{"compound": "Si(111) with a monolayer of H (one on each outermost Si atom)", "system": "etch step (*Si)3SiH + Br(g) → (*Si)3Si• + HBr(g) (Br• taking H), lateral cell size: 1.15 nm²", "method": "r2SCAN+rVV10", "remark": "this method missed its lab check on barriers; a barrierless path may exist; semilocal DFT tends to lower or remove radicals' barriers; the saddle may be that of another motion; without the halogen atom's spin-orbit coupling", "ΔE‡ measured from the separated reactants [eV]": -0.81}
{"compound": "amorphous La2Si2O7", "system": "reaction La-O + NH3 → La-NH2 + H-O of one molecule with one La-O bond, at one 2.36 Å bond picked for a low transition state, with the attacked La bonded to 7 O, and the leaving O to 3 La at angles of 109° and 110° to the bond", "method": "r2SCAN on r2SCAN+rVV10 geometries", "remark": "barely checked against measurements; a learned potential made the glass; other bonds change too; probably about 0.2 eV too low, to judge by coupled cluster on molecules; the search is unsure in glasses with a metal; the attacked bond doesn't fully break", "ΔE‡ (relative to the separated gas molecule and glass) [eV]": 0.56, "activation energy relative to the molecule's lowest-energy state next to the bond [eV]": 0.26}
{"compound": "standard-density a-SiO₂ network prepared by the bond-switch technique", "system": "reaction Si-O + HBr → Si-Br + H-O of one molecule with one Si-O bond, site selected as typical, Si–O distance 1.61 Å, first shell of 4 O for the attacked Si and 2 Si for the leaving O, Si–O–Si = 146°", "method": "r2SCAN on r2SCAN+rVV10 geometries", "remark": "barely checked against measurements; the glass is a bond-switching model; probably about 0.2 eV too low, to judge by coupled cluster on molecules; the attacked bond doesn't fully break", "ΔE‡ (relative to the separated gas molecule and glass) [eV]": 2.45, "activation energy relative to the molecule's lowest-energy state next to the bond [eV]": 1.01}
{"compound": "GeSe with an amorphous structure", "system": "reaction Ge-Se + H2 → Ge-H + H-Se of one molecule with one Ge-Se bond, minimum encountered when sampling such bonds", "method": "PBE0-D3(BJ) on r2SCAN+rVV10 geometries", "remark": "barely checked against measurements; a learned potential made the glass; probably about 0.2 eV too low, to judge by coupled cluster on molecules; a higher saddle may lie on the way", "ΔE‡ (relative to the separated gas molecule and glass) [eV]": 0.93}
{"compound": "GeSe₂ with an amorphous structure", "system": "reaction Ge-Se + H2S → Ge-SH + H-Se of one molecule with one Ge-Se bond, at one 2.39 Å bond picked as typical, with the attacked Ge bonded to 4 Se, and the leaving Se to 1 Se and 1 Ge at an angle of 102° to the bond", "method": "PBE0-D3(BJ) on r2SCAN+rVV10 geometries", "remark": "barely checked against measurements; a learned potential made the glass; probably about 0.2 eV too low, to judge by coupled cluster on molecules; the highest of 3 saddles; includes a lasting rearrangement of the glass", "ΔE‡ (relative to the separated gas molecule and glass) [eV]": 1.36}
{"compound": "hydrogenated amorphous silicon carbide (SiC:H) with 42% H (modelled as Si40C44H60)", "system": "reaction Si-C + HCl → Si-Cl + H-C of one molecule with one Si-C bond, at one 1.88 Å bond picked as typical, with the attacked Si bonded to 4 C, and the leaving C to 2 H and 2 Si at angles of 107°, 108° and 111° to the bond", "method": "PBE0-D3(BJ) on r2SCAN+rVV10 geometries", "remark": "barely checked against measurements; the glass is a bond-switching model; probably about 0.2 eV too low, to judge by coupled cluster on molecules", "ΔE‡ (relative to the separated gas molecule and glass) [eV]": 2.08, "activation energy relative to the molecule's lowest-energy state next to the bond [eV]": 2.42}
{"compound": "Y₂O₃ with an amorphous structure", "system": "reaction Y-O + NH3 → Y-NH2 + H-O of one molecule with one Y-O bond, at one representative 2.16 Å Y–O bond, attacked Y coordinated by 6 O, leaving O by 4 Y at 87°, 100° and 105° to that bond", "method": "rev-vdW-DF2 on r2SCAN+rVV10 geometries", "remark": "barely checked against measurements; a learned potential made the glass; other bonds change too; probably about 0.2 eV too low, to judge by coupled cluster on molecules; the search is unsure in glasses with a metal; the attacked bond doesn't fully break; includes a lasting rearrangement of the glass", "ΔE‡ (relative to the separated gas molecule and glass) [eV]": 1.67}
{"compound": "amorphous As2Se3", "system": "reaction As-As + HF → As-F + H-As of one molecule with one As-As bond, at one 2.51 Å bond picked as typical, with the attacked As bonded to 2 Se and 1 As, and the leaving As to 2 Se and 1 As at angles of 94° and 101° to the bond", "method": "PBE0-D3(BJ) on r2SCAN+rVV10 geometries", "remark": "barely checked against measurements; a learned potential made the glass; probably about 0.2 eV too low, to judge by coupled cluster on molecules; the highest of 3 saddles; a higher saddle may lie on the way", "ΔE‡ (relative to the separated gas molecule and glass) [eV]": 1.68, "activation energy relative to the molecule's lowest-energy state next to the bond [eV]": 1.87}
{"compound": "PSG with a 1:8 P:Si atomic ratio (modeled as Si₃₂P₄O₇₄)", "system": "reaction P=O + H2 → P(H)-OH of one molecule with one P=O bond, 3-bond average, typical sites", "method": "r2SCAN+rVV10", "remark": "barely checked against measurements; the glass is a bond-switching model; probably about 0.2 eV too low, to judge by coupled cluster on molecules", "ΔE‡ (relative to the separated gas molecule and glass) [eV]": 2.18, "activation energy relative to the molecule's lowest-energy state next to the bond [eV]": 2.30}
{"compound": "organosilicate glass (SiCOH) with one methyl group to each Si (modelled as Si22C22O33H66)", "system": "reaction Si-O + CH3OH → Si-OCH3 + H-O of one molecule with one Si-O bond, at one 1.62 Å bond picked as typical, with the attacked Si bonded to 3 O and 1 C, and the leaving O to 2 Si at an angle of 132° to the bond", "method": "r2SCAN on r2SCAN+rVV10 geometries", "remark": "barely checked against measurements; the glass is a bond-switching model; probably about 0.2 eV too low, to judge by coupled cluster on molecules", "ΔE‡ (relative to the separated gas molecule and glass) [eV]": 1.82, "activation energy relative to the molecule's lowest-energy state next to the bond [eV]": 2.07}
{"compound": "amorphous SrTiO3", "system": "reaction Sr-O + NH3 → Sr-NH2 + H-O of one molecule with one Sr-O bond, at one 2.61 Å bond picked for a low product, with the attacked Sr bonded to 8 O, and the leaving O to 1 Ti and 3 Sr at angles of 87°, 104° and 159° to the bond", "method": "PBE0-D3(BJ) on r2SCAN+rVV10 geometries", "remark": "barely checked against measurements; a learned potential made the glass; other bonds change too; probably about 0.2 eV too low, to judge by coupled cluster on molecules; the search is unsure in glasses with a metal; the attacked bond doesn't fully break", "ΔE‡ (relative to the separated gas molecule and glass) [eV]": 0.31, "activation energy relative to the molecule's lowest-energy state next to the bond [eV]": 0.26}
{"compound": "GeO₂ with an amorphous structure", "system": "reaction Ge-O + NH3 → Ge-NH2 + H-O of one molecule with one Ge-O bond, representative 1.76 Å Ge–O bond, attacked Ge with Ge–O distances 1.74, 1.75, 1.76, 1.77 Å, leaving O bonded to 2 Ge at 126° to the bond", "method": "PBE0-D3(BJ) on r2SCAN+rVV10 geometries", "remark": "barely checked against measurements; a learned potential made the glass; other bonds change too; probably about 0.2 eV too low, to judge by coupled cluster on molecules; the highest of 2 saddles; the attacked bond doesn't fully break; a higher saddle may lie on the way", "ΔE‡ (relative to the separated gas molecule and glass) [eV]": 0.93}
{"compound": "glassy ZrO2", "system": "reaction Zr-O + CH3OH → Zr-OCH3 + H-O of one molecule with one Zr-O bond, at one 2.02 Å bond picked for a low transition state, with the attacked Zr bonded to 6 O, and the leaving O to 3 Zr at angles of 130° and 132° to the bond", "method": "PBE0-D3(BJ) on r2SCAN+rVV10 geometries", "remark": "barely checked against measurements; a learned potential made the glass; other bonds change too; probably about 0.2 eV too low, to judge by coupled cluster on molecules; the search is unsure in glasses with a metal; the attacked bond doesn't fully break", "ΔE‡ (relative to the separated gas molecule and glass) [eV]": 1.09, "activation energy relative to the molecule's lowest-energy state next to the bond [eV]": 0.72}
{"compound": "amorphous GeS2", "system": "reaction S-S + CH3OH → S-OCH3 + H-S of one molecule with one S-S bond, lowest found in a search over such bonds", "method": "rev-vdW-DF2 on r2SCAN+rVV10 geometries", "remark": "barely checked against measurements; a learned potential made the glass; probably about 0.2 eV too low, to judge by coupled cluster on molecules; a higher saddle may lie on the way", "ΔE‡ (relative to the separated gas molecule and glass) [eV]": 2.06}
{"compound": "H-containing amorphous SiOCN (11 at.% H, simulated as Si₄₀O₄₀N₁₈C₁₀H₁₄)", "system": "reaction Si-O + H2S → Si-SH + H-O of one molecule with one Si-O bond, single representative site, bond length 1.61 Å, bond angle 152° at the leaving O, nearest neighbors 2 O, 1 N and 1 C for the attacked Si and 2 Si for the leaving O", "method": "r2SCAN on r2SCAN+rVV10 geometries", "remark": "barely checked against measurements; the glass is a bond-switching model; probably about 0.2 eV too low, to judge by coupled cluster on molecules; the attacked bond doesn't fully break", "ΔE‡ (relative to the separated gas molecule and glass) [eV]": 2.77, "activation energy relative to the molecule's lowest-energy state next to the bond [eV]": 1.96}
{"compound": "Hf₂Si₂O₅N₂ with an amorphous structure", "system": "reaction Hf-O + H2 → Hf-H + H-O of one molecule with one Hf-O bond, single typical site: bond length 2.11 Å, Hf under attack with 4 O and 2 N neighbors, departing O with 1 Si and 2 Hf neighbors at 97° and 100° to the bond", "method": "r2SCAN on r2SCAN+rVV10 geometries", "remark": "barely checked against measurements; a learned potential made the glass; other bonds change too; probably about 0.2 eV too low, to judge by coupled cluster on molecules; the search is unsure in glasses with a metal", "ΔE‡ (relative to the separated gas molecule and glass) [eV]": 2.69}
{"compound": "B/P co-doped amorphous silica (3 B and 2 P per 14 Si, Si₂₈B₆P₄O₇₅ supercell)", "system": "reaction Si-O + H2S → Si-SH + H-O of one molecule with one Si-O bond, 3-bond average, typical sites", "method": "rev-vdW-DF2 on r2SCAN+rVV10 geometries", "remark": "barely checked against measurements; the glass is a bond-switching model; probably about 0.2 eV too low, to judge by coupled cluster on molecules", "ΔE‡ (relative to the separated gas molecule and glass) [eV]": 2.16, "activation energy relative to the molecule's lowest-energy state next to the bond [eV]": 1.86}
{"compound": "Ta₃N₅ with an amorphous structure", "system": "reaction Ta-N + HBr → Ta-Br + H-N of one molecule with one Ta-N bond, at one representative 2.12 Å Ta–N bond, attacked Ta coordinated by 6 N, leaving N by 4 Ta at 88°, 99° and 171° to that bond", "method": "PBE0-D3(BJ) on r2SCAN+rVV10 geometries", "remark": "barely checked against measurements; a learned potential made the glass; other bonds change too; probably about 0.2 eV too low, to judge by coupled cluster on molecules; the search is unsure in glasses with a metal; leaves out any barrier to the bond's final parting", "ΔE‡ (relative to the separated gas molecule and glass) [eV]": 3.48, "activation energy relative to the molecule's lowest-energy state next to the bond [eV]": 0.29}
{"compound": "Y₂Si₂O₇ with an amorphous structure", "system": "reaction Y-O + NH3 → Y-NH2 + H-O of one molecule with one Y-O bond, at one representative 2.3 Å Y–O bond, attacked Y coordinated by 7 O, leaving O by 4 Y at 98°, 105° and 125° to that bond", "method": "r2SCAN+rVV10", "remark": "barely checked against measurements; a learned potential made the glass; other bonds change too; probably about 0.2 eV too low, to judge by coupled cluster on molecules; the search is unsure in glasses with a metal; the attacked bond doesn't fully break", "ΔE‡ (relative to the separated gas molecule and glass) [eV]": 2.39, "activation energy relative to the molecule's lowest-energy state next to the bond [eV]": 2.76}
{"compound": "amorphous Nb2O5", "system": "reaction Nb-O + H2 → Nb-H + H-O of one molecule with one Nb-O bond, at one 1.89 Å bond picked as typical, with the attacked Nb bonded to 7 O, and the leaving O to 2 Nb at an angle of 139° to the bond", "method": "PBE0-D3(BJ) on r2SCAN+rVV10 geometries", "remark": "barely checked against measurements; a learned potential made the glass; other bonds change too; probably about 0.2 eV too low, to judge by coupled cluster on molecules; the search is unsure in glasses with a metal; reducing the cations instead may be far more favourable; the attacked bond doesn't fully break", "ΔE‡ (relative to the separated gas molecule and glass) [eV]": 1.61, "activation energy relative to the molecule's lowest-energy state next to the bond [eV]": 1.61}
{"compound": "Zr₂Al₂O₇ with an amorphous structure", "system": "reaction Zr-O + NH3 → Zr-NH2 + H-O of one molecule with one Zr-O bond, one representative bond of length 2.17 Å between the attacked Zr (bound to 8 O) and the departing O (bound to 1 Al and 2 Zr, at 97° and 112° to the bond)", "method": "r2SCAN on r2SCAN+rVV10 geometries", "remark": "barely checked against measurements; a learned potential made the glass; other bonds change too; probably about 0.2 eV too low, to judge by coupled cluster on molecules; the search is unsure in glasses with a metal; the attacked bond doesn't fully break", "ΔE‡ (relative to the separated gas molecule and glass) [eV]": 4.05}
{"compound": "Zn₂SiO₄ with an amorphous structure", "system": "reaction Zn-O + HF → Zn-F + H-O of one molecule with one Zn-O bond, 2-bond average, typical sites", "method": "r2SCAN+rVV10", "remark": "barely checked against measurements; a learned potential made the glass; probably about 0.2 eV too low, to judge by coupled cluster on molecules; the search is unsure in glasses with a metal; many such bonds gave no path; the molecule may have easier ways to react; at some sites the attacked bond doesn't fully break; at some sites a higher saddle may lie on the way", "ΔE‡ (relative to the separated gas molecule and glass) [eV]": 0.66}
{"compound": "amorphous Si2N2O", "system": "reaction Si-O + CH3OH → Si-OCH3 + H-O of one molecule with one Si-O bond, at one 1.64 Å bond picked as typical, with the attacked Si bonded to 1 O and 3 N, and the leaving O to 2 Si at an angle of 128° to the bond", "method": "PBE0-D3(BJ) on r2SCAN+rVV10 geometries", "remark": "barely checked against measurements; a learned potential made the glass; probably about 0.2 eV too low, to judge by coupled cluster on molecules; the attacked bond doesn't fully break", "ΔE‡ (relative to the separated gas molecule and glass) [eV]": 3.33}
{"compound": "amorphous Si₃N₄ with NH₂ and NH surface densities of 4.3 and 4.3 nm⁻²", "system": "etch step (*N)2SiF2 + HF(g) + HF(g) → (*N)SiF3 + *NH + HF(g) (HF breaking the Si-N back bond, with a second HF as the proton's relay; once the site has reacted with 1 HF), site: Si, initial bonds: F 1.59 Å, F 1.60 Å, N 1.71 Å, N 1.73 Å, bond broken: 1.71 Å, cell area: 1.16 nm²", "method": "RPBE//r2SCAN+rVV10", "remark": "r2SCAN+rVV10 missed its lab check on barriers; a higher saddle may lie on the way; its edge-sharing tetrahedra may be unusually reactive; one patch of a glass that a learned potential made; one site of one small amorphous model; the surface is metastable, as it has a lower form", "ΔE‡ measured from the separated reactants [eV]": 0.32, "reverse barrier height measured from the adsorbed product state [eV]": 1.09}